Simulation summary

Calculations on hexagonal Mg₅Au₃Sn intermetallic (P6₃/mcm, hexagonal) with r²SCAN yield an energy of formation of -0.4 eV per atom.